Calculated properties

PBEsol run on NiMo4 (Fmmm) finished: density of states within about 0.2 eV of the Fermi level = 0.715 states/eV per atom
r²SCAN run on In2CoFe4 (R-3m), +1.5% uniaxial strain along [0001], other dimensions held finished: density of states within about 0.2 eV of the Fermi level = 0.601 states/eV per atom, spin polarisation near the Fermi level = -42.87 %, largest spin moment on one atom = 2.746 μB
AM05 run on Sn2Cr (P6_222) finished: density of states within about 0.2 eV of the Fermi level = 0.817 states/eV per atom, spin polarisation near the Fermi level = -1.67 %, largest spin moment on one atom = 3.405 μB
r²SCAN run on Bi3RhMn (Cmmm) finished: density of states within about 0.2 eV of the Fermi level = 0.468 states/eV per atom, spin polarisation near the Fermi level = 1.93 %, largest spin moment on one atom = 4.253 μB
SOGGA run on Si5C2Ge3 (R3m), +6.75% shear strain between [11-20] and [1-100] finished: density of states within about 0.2 eV of the Fermi level = 0.161 states/eV per atom
rev-vdW-DF2 run on PtTiS3Te (P3m1) finished: density of states within about 0.2 eV of the Fermi level = 0.489 states/eV per atom
r²SCAN run on Ba2LaCoO6 (Fm-3m), +2% biaxial strain in the (001) plane finished: density of states within about 0.2 eV of the Fermi level = 0.557 states/eV per atom, spin polarisation near the Fermi level = -99.98 %, largest spin moment on one atom = 1.497 μB, mean in-plane stress, positive in tension = 5.324 GPa
LDA (VWN) run on CuAg7 (Fm-3m) finished: density of states within about 0.2 eV of the Fermi level = 0.286 states/eV per atom
r²SCAN run on Ca2RuTaO6 (C2/m) finished: density of states within about 0.2 eV of the Fermi level = 0.224 states/eV per atom, spin polarisation near the Fermi level = -99.55 %, largest spin moment on one atom = 0.808 μB
r2SCAN-L run on Pb2ZnBa (I4/mmm), +1% uniaxial strain along [110] finished: density of states within about 0.2 eV of the Fermi level = 0.505 states/eV per atom
HSE06 run on Co2Ca2O5 (P4/mmm) (remark: not the ground state; doubtful) finished: density of states within about 0.2 eV of the Fermi level = 0.083 states/eV per atom, spin polarisation near the Fermi level = 100 %, largest spin moment on one atom = 2.025 μB
PBEsol run on CdAg4La5 (P4/mmm), -1% biaxial strain in the (001) plane finished: density of states within about 0.2 eV of the Fermi level = 1.107 states/eV per atom, mean in-plane stress, positive in tension = -0.295 GPa
vdW-DF-C09 run on Ir3Pd2Cu (P-3m1), at 3 GPa finished: density of states within about 0.2 eV of the Fermi level = 1.330 states/eV per atom
LDA run on Pd2BaSb2 (I4/mmm), +2.4% uniaxial strain along [100] finished: density of states within about 0.2 eV of the Fermi level = 0.400 states/eV per atom, energy relative to the unstrained cell = 4.397 meV/atom, uniaxial stress, positive in tension = 2.439 GPa
rev-vdW-DF2 run on PtSn2Te6 (P-3m1), -2.4% biaxial strain in the (10-10) plane finished: density of states within about 0.2 eV of the Fermi level = 0.514 states/eV per atom, mean in-plane stress, positive in tension = -1.744 GPa
PBEsol run on Hf2TiSi2 (C2/m) finished: density of states within about 0.2 eV of the Fermi level = 0.615 states/eV per atom, shear modulus (Hill average) = 80.10 GPa, Young's modulus (Hill average) = 203.6 GPa, Poisson's ratio (Hill average) = 0.271, longitudinal speed of sound in a polycrystal = 5.326 km/s, transverse speed of sound in a polycrystal = 2.985 km/s